Formula	Symmetry	Functional	E_f [eV/atom]
barium gallium niobium oxide (Ba2GaNbO6)	Fm-3m	r²SCAN	-2.99
calcium tin sulfide (CaSn2S3)	P-3m1	TM	-1.05